Crystal & Space group & System & Method & Remark & Result \\
\hline
the reaction TiCl4* + Si* → TiCl3* + SiCl* on Si/Ti-terminated C54-TiSi2(131) (axes a < b < c) & - & - & RPBE//rev-vdW-DF2 & the barrier may be too low, as DFT didn't follow the whole path & activation barrier from the separately adsorbed reactants 0.73 eV \\
zinc blende BN & - & Al$_\text{i}$ & DD-RSH-CAM & a lower state may be missing; the guest may have taken a host atom's site; this method missed its lab check on levels & zero phonon line (hole capture at charge 0) 4.06 eV; relaxation energy (hole capture at charge 0) 1.18 eV; mean phonon energy (hole capture at charge 0) 109 meV; lower bound on the Huang Rhys factor (hole capture at charge 0) 10.8; classical barrier to nonradiative capture (hole capture at charge 0) 1.75 eV; emission peak if radiative (hole capture at charge 0) 2.88 eV \\
the gas-phase silylation Si(CH3)3(N(CH3)2) + Si2H6 → CH3Si(CH3)2SiH3 + SiH3N(CH3)2 & - & - & transition-state theory with Eckart tunneling on PW6B95-D3(BJ)//ωB97X-D3(BJ) & not checked against measurements & log10 of the rate constant in cm³ molecule⁻¹ s⁻¹ (100 °C, high-pressure limit) -40.3; log10 of the rate constant in cm³ molecule⁻¹ s⁻¹ (200 °C, high-pressure limit) -35.2; log10 of the rate constant in cm³ molecule⁻¹ s⁻¹ (300 °C, high-pressure limit) -31.9; log10 of the rate constant in cm³ molecule⁻¹ s⁻¹ (400 °C, high-pressure limit) -29.5 \\
amorphous SiO2 with 4.1 OH per nm² & - & Al atom (in AlCl2; bonded to 2 Cl, and to 2 O of the surface) of the adsorbed product of the step O-H* + AlCl3 → O-AlCl2* + HCl, coverage 0.69 per nm² & HSE06 ΔSCF on r2SCAN+rVV10 geometries & its lab check passed, but had no case like this; one small patch, and a learned potential made the glass; the surface is metastable, as it has a lower form; its calibration, in a metal, may not carry over; the product may have lower forms & core-level Al 2p3/2 binding energy (from the vacuum level of the adsorbate-free surface, calibrated to one measured line) 80.80 eV \\
CsCl-type RuSi & No. 221 & - & optB88-vdW//rev-vdW-DF2 & not checked against measurements & harmonic free energy of formation at 200 °C -0.483 eV/atom; harmonic free energy of formation at 300 °C -0.484 eV/atom; harmonic free energy of formation at 400 °C -0.485 eV/atom \\
splitting of a free NbOBr molecule into neutral NbBr and O fragments & - & - & PBE0-D3(BJ)//ωB97X-D3(BJ) & not checked against measurements & bond dissociation energy at 0 K 7.28 eV \\
tetragonal SrTiO$_{3}$ & - & Al$_\text{Ti}$, charge 0, spin 1/2, about C1 symmetry, nucleus: Al with 6 O at 1.88 to 1.95 Å, part of the defect, 1.92 Å from the atom with the most spin & r2SCAN on HSE06 geometries & this charge is never the stable one; some of the distortion may be the host's own; the isotropic part lacks core polarization & isotropic ²⁷Al hyperfine coupling a -16.5 MHz; axial ²⁷Al hyperfine coupling b (A∥ = a + 2b) 0.54 MHz \\
gaseous CF3OH & - & name: trifluoromethanol & CCSD(T)//ωB97X-D3(BJ) & - & vertical ionization energy 13.89 eV; adiabatic ionization energy 12.95 eV \\
clean Ge(001)-2×1 at an in-plane strain of −3.0% & - & reaction PH3(g) → PH2* + H* (dissociative adsorption) at the two atoms of one dimer (bare Ge and bare Ge), 2.41 nm² slab cell & r2SCAN+rVV10 & - & zero-point correction to the activation barrier (from the adsorbed state) -0.11 eV; zero-point correction to the transition-state energy (relative to the separated reactants) -0.02 eV; zero-point correction to the adsorption energy before reaction 0.08 eV; zero-point correction to the reaction energy (from the separated reactants to the product) 0.04 eV \\
bare Mo(110) & - & O atom (in MoO2; bonded to Mo, and to 3 Mo of the surface) of the adsorbed product of the step MoO2Cl* → MoO2* + Cl* (earlier: MoO2Cl2 dissociates at its bond to Cl), coverage 0.89 per nm² & r2SCAN ΔSCF on r2SCAN+rVV10 geometries & not checked against measurements; the product may have lower forms & core-level O 1s binding-energy shift (relative to O bonded to Mo in gaseous MoO2Cl2, after adding the adsorbate-free surface's work function) -2.91 eV; initial-state part of the O 1s shift (relative to O bonded to Mo in gaseous MoO2Cl2, after adding the adsorbate-free surface's work function) 0.01 eV; final-state (screening) part of the O 1s shift (relative to O bonded to Mo in gaseous MoO2Cl2, after adding the adsorbate-free surface's work function) -2.92 eV \\
clean (100) surface of MgO & - & recoil ejection of O from the surface, kick 25° from the outward normal at a random open azimuth to the O atom, which has 5 O-Mg bonds to the surface and is outermost, 1.41 nm² cell at 0 K, one trajectory after a recoil of 13.17 eV & r2SCAN molecular dynamics & - & gain in potential energy (at 5.06 fs) 1.14 eV; gain in potential energy (at 9.69 fs) 2.92 eV; gain in potential energy (at 14.81 fs) 4.75 eV; gain in potential energy (at 20.61 fs) 6.21 eV; gain in potential energy (at 27.19 fs) 7.41 eV; gain in potential energy (at 35.82 fs) 8.60 eV \\
non-crystalline In–Ga–Zn oxide with [In]:[Ga]:[Zn] = 2:2:1 & - & O atom (bonded to 1 In and 2 Ga; 2.98 Å from the defect) at interstitial H (charge -1; as a hydroxyl; nearest metals Zn at 2.3 Å, Ga at 2.4 Å, Ga at 2.4 Å, In at 2.8 Å and In at 2.9 Å) & r2SCAN & such values missed their lab check; a learned potential made the glass; it may ionize in a larger cell; metals trap two of the electrons, and in HSE06 such forms are almost never as stable as charge +1 & quadrupole coupling C_Q of ¹⁷O 5.49 MHz; field-gradient asymmetry η 0.74 \\
bare AlN(10-10) & - & recoil ejection of N from the surface, kick along the outward normal to the N atom, which has 4 N-Al bonds to the surface and lies 0.84 Å below the highest atom, 0.93 nm² cell at 0 K, one trajectory after a recoil of 12.51 eV & r2SCAN molecular dynamics & - & kinetic energy of the N along the normal (at 43.17 fs) 1.25 eV; kinetic energy of the N along the normal (at 56.76 fs) 0.80 eV; kinetic energy of the N along the normal (at 72.92 fs) 0.51 eV \\
amorphous HfO$_{2}$ surface with OH at an areal density of 6.7 nm⁻² & - & O atom (in CO2; bonded to C; accepting an H bond from O) of reacted CO2 (turned into CHO3 (with OH from the slab, on Hf)), θ = 0.84 nm⁻² & HSE06 ΔSCF on r2SCAN+rVV10 geometries & its lab check passed, but had no case like this; one small patch, and a learned potential made the glass; other products may be lower & core-level O 1s binding energy (from the vacuum level of the adsorbate-free surface, calibrated to one measured line) 535.87 eV; core-level O 1s binding-energy shift (relative to the substrate's own line) 1.52 eV \\
hydrogenated amorphous silicon carbide (a-SiC:H, 42 at.% H, Si$_{40}$C$_{44}$H$_{60}$ cell) & - & one H2O molecule, permeation bottleneck of one glass cell, within a ring comprising 9 silicon and 9 carbon atoms, nearest atom of the undisturbed matrix 1.56 Å from the centre, shortest contact 1.46 Å, H to H & r2SCAN on r2SCAN+rVV10 geometries & not checked against measurements; the glass is a bond-switching model; a lower path may be missing & barrier to permeation (highest point of the easiest path through the glass, relative to the free gas) 1.26 eV; barrier to diffusion (highest point of the easiest path through the glass, relative to the lowest site) 1.55 eV \\
Cu$_{2}$O(100) with a bridging OH density of 5.6 nm⁻², as a model of the native oxide on Cu & - & reaction Ru(tmm)(CO)3 → Ru(tmm)(CO)2* + CO (Ru(tmm)(CO)3 = tricarbonyl(trimethylenemethane)ruthenium) at a full inhibitor layer of butanethiol (bound by BuSH + OH* → C4H9S* + H2O; 5.6 per nm²), less one molecule per cell,, surface cell area 1.43 nm², p = 10 Pa & transition-state theory on rev-vdW-DF2//r2SCAN+rVV10 & not checked against measurements; from a constrained structure, not a true saddle; with estimated vibrations & Arrhenius activation energy of the reaction from the adsorbed state (250 °C) 4.05 eV; log10 of the rate constant of the reaction from the adsorbed state in s⁻¹ (250 °C) -26.7; log10 of the reaction probability per collision (250 °C) -40.7 \\
polar orthorhombic (Pca21) Hf$_{0.5}$Zr$_{0.5}$O$_{2}$ with In on 18.8% of the cation sites and compensating vacancies on 4.69% of the O sites & - & fully relaxed (zero stress), one Hf$_{13}$Zr$_{13}$In$_{6}$O$_{61}$ SQS realization, single ferroelectric domain, Voigt axes 1 ∥ long lattice vector and 3 ∥ P counted from fluorite & HSE06 & not checked against measurements; the polar phase is strongly distorted; a more distorted form of the stress-free polar phase is lower & piezoelectric constant d33 -0.3 pm/V; piezoelectric constant d31 -1.5 pm/V; piezoelectric constant d32 -1.9 pm/V; piezoelectric constant d15 -1.5 pm/V; piezoelectric constant d24 5.4 pm/V; piezoelectric constant d33,f of a clamped film (along c) -1.43 pm/V \\
individual molybdenum atom adsorbed on the (111) surface of rhodium under an equibiaxial compressive strain of 1.5% & - & - & r2SCAN+rVV10 & this method missed its lab check on metal adatoms; the slab's magnetism may be an artefact & adsorption energy from the free atom (negative if bound) -4.389 eV \\
Ru(0001) surface covered by disordered RuO$_{2}$ with 3.8 OH/nm² (Ru native-oxide model) & - & reaction [C2H3O2]* + Ru(tmm)(CO)3 → [C2H3O2]Ru(tmm)(CO)2* + CO (Ru(tmm)(CO)3 = tricarbonyl(trimethylenemethane)ruthenium) at a full inhibitor layer of acetic acid (bound by AcOH + OH* → C2H3O2* + H2O; 3.8 per nm²), surface cell area 1.57 nm², p = 10 Pa & transition-state theory on optB88-vdW//r2SCAN+rVV10 & not checked against measurements; an unconfirmed saddle; its electronic state is in doubt; one patch of a glass that a learned potential made; with estimated vibrations & log10 of the net rate per site in s⁻¹, ignoring competing reactions (150 °C) -13.0; log10 of the net rate per site in s⁻¹, ignoring competing reactions (250 °C) -10.8; log10 of the net rate per site in s⁻¹, ignoring competing reactions (350 °C) -9.2 \\
the fourth intermediate in the aqueous cleavage of the Si-N bond of Si(NH2)2F-NHSiH3 (a cluster model of silicon nitride) by HCl & - & 3 further explicit waters, etchant at 1 mol/L, its parts already together, associative path; at this point: adduct & B3LYP-D4/C-PCM & - & Si-N distance (bond to the leaving group) 1.967 Å \\
α-Ga$_{2}$O$_{3}$ & No. 167 & W$_\text{Ga}$ & r2SCAN with HSE06 band edges & such peaks were too low in GaN & emission peak if radiative (hole capture at charge +2) 1.78 eV \\
F interstitial in amorphous In-Ga-Zn-O (In:Ga:Zn = 3:1:1) & - & q = -1, fluoride, d(F–In) = 2.20 Å, 2.32 Å, 2.52 Å & r2SCAN & a learned potential made the glass & highest harmonic wavenumber of the defect's atoms, with the host held 320 cm-1; Bader charge of that F -0.80 e \\
CoAl & No. 221 & S at a vacancy trap on the Al sublattice & r2SCAN & not checked against measurements; run without spin, though r2SCAN would give the crystal moments; the small cell strains the interstitial, raising its energy & log10 of the vacancies per host atom needed to trap half of the S (100 °C) -80.1; log10 of the vacancies per host atom needed to trap half of the S (400 °C) -44.5; log10 of the vacancies per host atom needed to trap half of the S (800 °C) -28.0 \\
anatase polymorph of TiO$_{2}$ with 1 Gd and 1 Ta incorporated substitutionally at Ti sites for every 8 formula units & - & stress-free P1 structure, lowest-energy arrangement identified, parent anatase axes, a ≤ b & LDA & not checked against measurements; includes local shifts around the defects & mean polar displacement of Ti along a 0.019 Å; mean polar displacement of Ti along b 0.010 Å; mean polar displacement of Ti along c 0.065 Å \\
the aqueous cleavage of the Si-N bond of Si(NHSiH3)(OH)2-NHSiH3 (a cluster model of silicon nitride) by H3PO4 & - & 3 further explicit waters, etchant at 1 mol/L, associative path & B3LYP-D4/C-PCM & this method missed its lab check; ωB97M-V's Si-N barriers are far below those from measured etch rates & Gibbs energy rise at 25 °C (between the two points that set ωB97M-V's barrier) 37.5 kJ/mol \\
breakdown of RhH(PF$_{3}$)$_{4}$ already adsorbed on Al/Rh-terminated RhAl(110) into RhH(PF$_{3}$)$_{3}$* and PF$_{3}$* & - & - & harmonic transition-state theory on RPBE//rev-vdW-DF2 & the reactant is unbound in this method, so this means little & log10 of the forward rate constant in s⁻¹ (200 °C) 0.6; log10 of the forward rate constant in s⁻¹ (300 °C) 2.8; log10 of the forward rate constant in s⁻¹ (400 °C) 4.3 \\
α-Al$_{2}$O$_{3}$ & No. 167 & Ga$_\text{Al}$, total magnetic moment 0 μB for q = 0 and 1 μB for q = -1 & r2SCAN & one charge is never the lowest (negative U); from an extrapolated curve; such values missed their lab check & relaxation energy (charge -1, from the geometry of charge 0) 1.47 eV; Huang Rhys factor (charge -1, from the geometry of charge 0) 28 \\
polar orthorhombic (Pca21) ZrO2 with Ge on 6.25% of the cation sites & - & (111) film at 0% biaxial strain, one quasi-random Zr30Ge2O64 cell, uniform polarization reversal through the tetragonal structure & LDA & the same calculation in r2SCAN+rVV10 missed its lab check; real films switch at far lower fields & intrinsic coercive field from the path's steepest slope (forward) 11.7 MV/cm; intrinsic coercive field from the path's steepest slope (backward) 10.2 MV/cm \\
bare W(110) & - & 1-octanethiol adsorbed, 1.48 nm² cell, gas at 10 Pa & transition-state theory on optB88-vdW//r2SCAN+rVV10 & not checked against measurements & log10 of the equilibrium fractional coverage by the intact molecule, ignoring reactions (250 °C) 0.0 \\
appearance of Br⁺ from gaseous CCl$_{2}$Br$_{2}$ under electron impact (co-products: CCl$_{2}$Br + 2 e⁻) & - & - & B2GP-PLYP-D3(BJ)//ωB97X-D3(BJ) & this method's mean absolute error is over its lab check's limit & thermochemical threshold energy at 0 K 13.88 eV \\
Y adatom on Al/Y-terminated C15 Al2Y(110) & - & without reconstruction, thermodynamically most stable termination & RPBE & the same calculation in r2SCAN missed its lab check on pure metals' adatoms; its lowest form is Y on Al's site plus Al adatom; a lower path may exist; uses lower magnetic states in which it wasn't relaxed; this ideal face wouldn't be stable in equilibrium & migration barrier (across [-110]) 2.24 eV; activation energy of diffusion, formation plus migration (across [-110], stoichiometric crystal at 300 °C) 2.59 eV; migration barrier counted from the lowest metastable state on its path (across [-110]) 1.91 eV \\
the gas-phase dissociation HfCp(NH2)3⁺ → HfCp(NH2)2⁺ + NH2 & - & - & ωB97M-V//ωB97X-D3(BJ) & not checked against measurements & dissociation energy at 0 K 1.98 eV \\